r2SCAN ΔSCF predicts that an In atom (with a share of the trapped electrons; neighbours O at 2.02, 2.09 and 2.23 Å; nearest metal Ga at 2.69 Å; 1.57 Å from the defect) at an O vacancy holding one H (charge -1; as H on metal; the missing O was bonded to 3 In and 1 Ga; nearest metals In at 1.6 Å, Ga at 1.7 Å, In at 2.4 Å, In at 2.4 Å and Ga at 3.6 Å) in amorphous In-Ga mixed oxide with a molar In-to-Ga ratio of 1:1 (remark: not checked against measurements; a learned potential made the glass; metals trap two of the electrons, and in HSE06 such forms are almost never as stable as charge +1; without the cell's charged background, about 0.2 eV higher per unit of positive charge) has an In 3d core-level binding energy shift relative to the In average in the defect-free film of -0.13 eV.

HSE06 ΔSCF on r2SCAN geometries predicts that an In atom (with a share of the trapped electrons; neighbours O at 2.13, 2.19 and 2.36 Å; nearest metal Zn at 2.66 Å; 3.1 Å from the defect) at interstitial H (charge -1; as a hydroxyl; nearest metals Zn at 2.3 Å, Zn at 2.6 Å, In at 2.7 Å, In at 2.7 Å and In at 3.0 Å) in amorphous In-Zn mixed oxide with a molar In-to-Zn ratio of 5:1 (remark: not checked against measurements; a learned potential made the glass; it may ionize in a larger cell; metals trap two of the electrons, and in HSE06 such forms are almost never as stable as charge +1; includes a lasting rearrangement of the glass; without the cell's charged background, about 0.2 eV higher per unit of positive charge) has an In 3d core-level binding energy shift relative to the In average in the defect-free film of -0.30 eV.

HSE06 ΔSCF predicts that an In atom (bonded to 5 O at 1.97 to 2.34 Å; 3.1 Å from the defect's centre; 0.4 Å into the amorphous SiO2 from the interface) at an O vacancy with added H and F (charge +2; 0.3 Å into the amorphous InGaZnO4 from the interface) in a stack of amorphous InGaZnO₄ capped with amorphous SiO₂ (remark: atoms' shifts narrowly missed their lab check; one small model of the interface; includes a wider rearrangement of the stack; includes this model's interface dipole) has an In 3d core-level shift with respect to the mean binding energy in the interior of a-InGaZnO₄ without the defect of 0.90 eV.

HSE06 ΔSCF on r2SCAN geometries predicts that an In atom (with a share of the trapped electrons; neighbours O at 2.06, 2.13, 2.23 and 2.27 Å; nearest metal In at 2.71 Å; 2.03 Å from the defect) at an O vacancy with one H 3.7 Å away (charge -1; as H on metal; the missing O was bonded to 2 In and 1 Ga; the metals nearest to the vacant site are In at 2.0 Å, In at 2.0 Å, In at 3.4 Å, In at 3.4 Å and In at 3.5 Å) in amorphous In-Ga mixed oxide with a molar In-to-Ga ratio of 3:1 (remark: not checked against measurements; a learned potential made the glass; metals trap two of the electrons, and in HSE06 such forms are almost never as stable as charge +1; without the cell's charged background, about 0.2 eV higher per unit of positive charge) has an In 3d core-level binding energy shift relative to the In average in the defect-free film of -0.27 eV.

r2SCAN ΔSCF on HSE06 geometries gives an In atom (bonded to 5 O at 2.04 to 2.34 Å; 2.2 Å from the defect's centre; 3.1 Å into the amorphous In3GaZn2O8 from the interface) at an O vacancy (charge +2; 4.0 Å into the amorphous In3GaZn2O8 from the interface) in a stack of amorphous HfO2 on amorphous In3GaZn2O8 (remark: atoms' shifts narrowly missed their lab check; one small model of the interface; atoms move off their sites; the defect has rebonded away from its first site) an EB(In 3d, with defect) − EB(In 3d, same atom without defect) of 0.48 eV.

PBEsol ΔSCF on HSE06 geometries gives an In atom (bonded to 4 O at 2.02 to 2.08 Å; 2.1 Å from the defect's centre; 3.7 Å into the amorphous In2O3 from the interface) at an O vacancy with added 2 H (charge +4; 5.2 Å into the amorphous In2O3 from the interface) in a stack of amorphous In₂O₃ capped with amorphous HfO₂ (remark: atoms' shifts narrowly missed their lab check; one small model of the interface; includes a wider rearrangement of the stack; an unsure alignment; the passivant doesn't stay bonded at the defect) an EB(In 3d, with defect) − EB(In 3d, same atom without defect) of 0.29 eV, a contribution of initial-state effects to the indium 3d XPS shift compared with the same atom without the defect of 0.32 eV and a screening part of the defect-induced In 3d core-level shift (same atom, with vs. without the defect) of -0.03 eV.

LAK ΔSCF on r2SCAN geometries gives an In atom (neighbours O at 2.10, 2.16, 2.16, 2.45 and 2.47 Å; H at 1.83 Å; nearest metal Zn at 3.03 Å; 1.83 Å from the defect) at an O vacancy holding two H (charge 0; as two H on metals; the missing O was bonded to 4 In; nearest metals In at 2.2 Å, In at 2.3 Å, In at 2.4 Å, In at 2.8 Å and Zn at 3.0 Å) in amorphous In-Ga-Zn oxide (In:Ga:Zn = 2:1:3) (remark: not checked against measurements; a learned potential made the glass) an In 3d core-level binding energy shift relative to the In average in the defect-free film of -0.11 eV.

HSE06 ΔSCF on r2SCAN geometries gives an In atom (with a share of the trapped electrons; neighbours O at 2.27, 2.29, 2.31 and 2.42 Å; nearest metal Ga at 2.85 Å; 1.67 Å from the defect) at an O vacancy holding one H (charge -1; as H on metal; the missing O was bonded to 1 In, 1 Ga and 1 Zn; nearest metals In at 1.7 Å, Ga at 1.8 Å, Ga at 2.7 Å, Ga at 3.1 Å and In at 3.7 Å) in amorphous indium gallium zinc oxide with an atomic ratio of In:Ga:Zn = 3:2:1 (remark: not checked against measurements; a learned potential made the glass; metals trap two of the electrons, and in HSE06 such forms are almost never as stable as charge +1; includes a lasting rearrangement of the glass; without the cell's charged background, about 0.2 eV higher per unit of positive charge) an In 3d core-level binding energy shift relative to the In average in the defect-free film of -0.17 eV.

r2SCAN ΔSCF gives the metal atom (of those within 4 Å) whose 1s level changes most at interstitial H (charge +1) in melt-quenched amorphous InGaZnO₄ (quench rate 3 K/ps) (remark: not checked against measurements; a learned potential made the glass; without the cell's charged background, about 0.2 eV higher per unit of positive charge; some sites include a lasting rearrangement of the glass) a mean In 3d core-level binding-energy shift over the 9 sites bonded to 5 O (relative to the In mean in the defect-free film) of 0.30 eV and a mean In 3d core-level binding-energy shift over the 9 sites bonded to 6 O (relative to the In mean in the defect-free film) of 0.10 eV.

LAK ΔSCF on r2SCAN geometries gives an In atom (with a share of the trapped electrons; neighbours O at 2.10, 2.10, 2.21, 2.32 and 2.33 Å; nearest metal In at 2.89 Å; 2.29 Å from the defect) at an O vacancy (charge 0; the missing O was bonded to 3 In and 1 Zn; nearest metals In at 1.8 Å, Zn at 2.1 Å, In at 2.3 Å, In at 2.3 Å and Ga at 3.3 Å) in amorphous In-Ga-Zn oxide (In:Ga:Zn = 2:1:1) (remark: not checked against measurements; a learned potential made the glass) an In 3d core-level binding energy shift relative to the In average in the defect-free film of -0.30 eV.

LAK ΔSCF on r2SCAN geometries gives the nearest metal to an H on metal at interstitial H (charge -1) in amorphous In-Ga-Zn oxide (In:Ga:Zn = 4:1:1) (remark: not checked against measurements; a learned potential made the glass; without the cell's charged background, about 0.2 eV higher per unit of positive charge; some sites aren't minima in HSE06; some sites include a lasting rearrangement of the glass; most sites probably have a lower form) an In 3d core-level shift (CLS) averaged over 15 In sites and referenced to the mean In binding energy in the defect-free film of -0.10 eV, an In 3d CLS (min. of 15 In sites, site BE minus average In BE in the defect-free film) of -0.42 eV, a highest In 3d core-level shift among 15 In sites, relative to the mean In 3d binding energy of the defect-free film of 0.19 eV and a ΔBE(In 3d) vs. the defect-free film's In mean, avg. of the 9 sites bonded to 4 O + 1 H of -0.08 eV.

r2SCAN ΔSCF gives an In atom (neighbours O at 2.08, 2.11, 2.17, 2.28, 2.31 and 2.44 Å; nearest metal Zn at 3.14 Å) in amorphous indium gallium zinc oxide with an atomic ratio of In:Ga:Zn = 1:4:1 (defect-free, quenched sample 7) (remark: not checked against measurements; a learned potential made the glass) an In 3d core-level binding energy shift relative to the In average in the defect-free film of 0.10 eV.

LAK ΔSCF on r2SCAN geometries predicts that an In atom (neighbours O at 2.12, 2.23, 2.24, 2.25, 2.45 and 2.52 Å; H at 1.91 Å; nearest metal In at 3.22 Å; 1.91 Å from the defect) at interstitial H (charge -1; as H on metal; nearest metals In at 1.9 Å, In at 2.0 Å, In at 2.8 Å, In at 3.3 Å and In at 3.6 Å) in amorphous In₂O₃ (remark: not checked against measurements; a learned potential made the glass; usually not the lowest form at this charge; without the cell's charged background, about 0.2 eV higher per unit of positive charge) has an In 3d core-level binding energy shift relative to the In average in the defect-free film of -0.17 eV.

r2SCAN ΔSCF predicts that an In atom (with a share of the trapped electrons; neighbours O at 2.18, 2.22, 2.37, 2.38 and 2.52 Å; nearest metal Ga at 2.72 Å; 3.42 Å from the defect) at an O vacancy holding one H (charge -1; as H on metal; the missing O was bonded to 2 In and 1 Ga; nearest metals Ga at 1.9 Å, In at 2.1 Å, In at 2.3 Å, In at 3.2 Å and Ga at 3.3 Å) in amorphous In-Ga mixed oxide with a molar In-to-Ga ratio of 2:1 (remark: not checked against measurements; a learned potential made the glass; metals trap two of the electrons, and in HSE06 such forms are almost never as stable as charge +1; without the cell's charged background, about 0.2 eV higher per unit of positive charge) has an In 3d core-level binding energy shift relative to the In average in the defect-free film of -0.25 eV.

LAK ΔSCF on r2SCAN geometries predicts that an In atom (neighbours O at 2.09, 2.10, 2.14, 2.17 and 2.49 Å; nearest metal Zn at 3.22 Å; 1.8 Å from the defect) at an O vacancy (charge +2; the missing O was bonded to 3 In; nearest metals In at 1.8 Å, In at 2.4 Å, In at 2.5 Å, In at 3.2 Å and In at 3.3 Å) in amorphous indium gallium zinc oxide with an atomic ratio of In:Ga:Zn = 10:1:1 (remark: not checked against measurements; a learned potential made the glass; without the cell's charged background, about 0.2 eV higher per unit of positive charge) has an In 3d core-level binding energy shift relative to the In average in the defect-free film of 0.67 eV.